First-principles data

At the HSE06 ΔSCF on r2SCAN+rVV10 geometries level, a surface Al atom (bonded to 5 O; 1.5 Å below the adsorbate-free surface's top heavy atom) beside reacted SiMe3(OH) (split into C2H7OSi (on Al and O) and CH3 (on Al)) on pristine α-Al$_2$O$_3$(0001) (surface concentration Γ = 0.73 nm⁻²) (remark: its lab check passed, but had no case like this; other products may be lower) shows an Al 2p3/2 binding energy shift relative to the substrate peak of 0.26 eV.